{"formula": "Na2Se3 (disodium triselenide)", "sg": "Cmc21", "xc": "DFT (r2SCAN)", "remark": "doubtful", "hole effective mass mh* harmonically averaged over directions [m₀]": 0.971}
{"formula": "GeO4Ti", "sg": "P63mc", "xc": "WC", "remark": "doubtful: the cell and its end members may not have kept one structure", "mixing energy relative to TiO2 and GeO2 in the P63/mmc structure [meV atom⁻¹]": -77.57}
{"formula": "Be3ZnSTeSe2", "sg": "Cm", "xc": "r²SCAN+rVV10", "ΔHf [eV atom⁻¹]": -0.8}
{"formula": "NbO4W", "sg": "P-6m2", "case": "neutral O vacancy (V(O)) (next to 3 W), supercell of 24 atoms", "xc": "optB88-vdW", "remark": "doubtful", "density of states within about 0.4 eV of the Fermi energy [states/eV per atom]": 0.339}